DFT results

Q: What does r2SCAN+rVV10 give for Nb4Co2Te13 (No. 12)?
A: The net magnetic moment μ is 0.00 Bohr magnetons per atom.

Q: What does r2SCAN+rVV10 give for ZnMg2O3 (No. 164)?
A: The net magnetic moment μ is 0.00 Bohr magnetons per atom.

Task: estimate the HSE06 hybrid DFT result for V3InO9 (No. 15).
Answer: net magnetic moment μ 0.00 Bohr magnetons per atom

Task: estimate the r2SCAN+rVV10 result for CaSr4O5 (No. 87).
Answer: net magnetic moment μ 0.00 Bohr magnetons per atom